DFT results

At the vdW-DF3-opt2 level, C_{N} (site 2 of 2) in Hf5N4 (hafnium nitride) in R-3m (1-in-16 replacement) shows a D(E) averaged from about 0.4 eV below to about 0.4 eV above E_F of 0.417 states/eV per atom.
According to r2SCAN+SOC, Au_{Zn}^0 in Y4Au3Zn intermetallic in P4/mmm (32 atoms per supercell, pure elements as reference) (remark: doubtful: it includes the strain energy of another functional's geometry) has a formation energy of -1.00 eV.
At the HSE06 level, Bi_{Sr} in distrontium cuprate in Immm (1-in-10 replacement) shows a D(E) averaged from about 0.4 eV below to about 0.4 eV above E_F of 0.123 states/eV per atom.
According to vdW-DF2, Se_{Nb} in Ba3SrNb2O9 (barium strontium niobium oxide) in P-3m1 (1-in-4 replacement) has a total magnetization of the cell of 1 μ_B and a largest local magnetic moment (spin contribution) of 0.182 μ_B.